Calculated properties

r2SCAN+rVV10 predicts that α-GeS (001) has a surface energy σ of 0.36 J/m².
G0W0 with spin-orbit coupling predicts that monoclinic Rb6AlSb3 (space group P21/m, no. 11) has a calculated VBM–CBM gap of 1.33 eV.
r²SCAN predicts that Sc31HfAg32 (space group Im-3m) has a rigidity modulus of 33 GPa and a Young's modulus of elasticity of 89 GPa.
r²SCAN predicts that orthorhombic La5Ge4 (space group Pnma, no. 62) has a rigidity modulus of 27 GPa and a Young's modulus of elasticity of 70 GPa.
r²SCAN gives monoclinic Mn3FeGe2 (010) (space group Cm, no. 8) a WF of 4.38 eV.
r2SCAN+rVV10 predicts that monoclinic Ba3MgSn3 (space group C2/m, no. 12) has a D_calc of 5.21 g/cc, a formation energy ΔE_cp relative to the most competing phases of 30 meV per atom, a cohesive energy per atom of 3.47 eV/atom and an electronic density of states at the Fermi level N(E_F) of 0.15 per eV per atom.
r²SCAN predicts that EuCuH3 (space group Pm-3m) has an atomic volume of 10.0 A^3/atom.
r²SCAN predicts that tetragonal Mg3Ag4Sn (001) (space group P4/mmm, no. 123) has a surface energy σ of 0.87 J/m².
RPBE gives tetragonal TaNbSe (001) (space group P4/nmm, no. 129) (remark: on (001), next to Nb and Se) a RPBE energy barrier for dissociative chemisorption of H2(g) of 2.39 eV, a RPBE transition-state energy for H2 dissociation of 2.39 eV and a final-state energy E_FS for H2 dissociation (adjacent fragments, RPBE) of 2.07 eV.
r2SCAN+rVV10 predicts that monoclinic CrTeSe4 (space group P2/m, no. 10) (remark: the magnetic order is undecided) has a maximum local moment m_max of 2.73 Bohr magnetons, a μ_0M_s of 0.18 T, a magnitude of the spin polarization at the Fermi level of 24 % and a ferromagnetic stabilization energy relative to the lowest competing magnetic order of 1 meV per magnetic atom.
r2SCAN+rVV10 predicts that L12 ScRh3 has a rigidity modulus of 96 GPa and a Young's modulus of elasticity of 249 GPa.
r²SCAN predicts that cubic Ti6Ni7Ga16 (110) (space group Fm-3m, no. 225) (no spin) has a surface energy σ of 1.41 J/m².